Simulation summary

rMS-RPBEl predicts that an atomically thin sheet of S1 Se1 W1 (space group #62) (3 monolayers) has an IP of 4.94 eV. HSE06+D3(BJ) predicts that an atomically thin sheet of Pt1 S9 Se1 Sn4 (space group #8) (1L nanosheet) (remark: doubtful) has an IP of 7.13 eV. vdW-DF-cx gives the (11-20) face of O2 Sr1 Zn1 (space group #166) (3.8 Å thick) an IP of 4.67 eV. DFT (PBEsol) gives the (100) surface of Li2ZrO3 (space group Cmmm) (10.5 Å film) an IP of 5.01 eV. DFT (PBEsol) gives the (010) face of As3 B2 In2 Sb1 (space group #8) (3.7 Å thick) an IP of 4.96 eV. mTASK gives the (11-20) face of Au1 H2 Li1 (space group #166) (7.8 Å thick) an IP of 4.80 eV. vdW-DF3-opt1 predicts that the (010) face of S3 Sc2 (space group #70) (7.7 Å thick) has an IP of 5.68 eV. TASK gives an atomically thin sheet of Br1 Rh1 Te1 (space group #12) (1L nanosheet) an IP of 5.43 eV. r2SCAN+D3(BJ) gives an atomically thin sheet of Br6 Li2 Pt1 (space group #162) (2 monolayers) an IP of 7.28 eV. TM predicts that an atomically thin sheet of Mo1 O6 Te1 Zn1 (space group #18) (1L nanosheet) has an IP of 7.81 eV. HSE03 gives the (110) surface of Al2SiSe (space group I-42d) (8.0 Å film) an IP of 5.38 eV. DFT (PBEsol) gives the (101) surface of LaTeSe2O (space group P4/nmm) (7.9 Å film) an IP of 4.15 eV. DFT (r2SCAN) gives the (110) face of cubic Ca2Sn (space group #225) (10.6 Å thick) an IP of 3.58 eV. hybrid DFT (HSE06) predicts that the (110) face of half-Heusler TiIrAs (4.2 Å thick) has an IP of 4.26 eV. DFT (PBEsol) gives the (001) face of Al1 Na1 Se2 (space group #12) (16.9 Å thick) an IP of 6.23 eV. DFT (PBEsol) predicts that the (11-20) surface of KZnP (space group P63/mmc) (10.1 Å film) has an IP of 3.99 eV.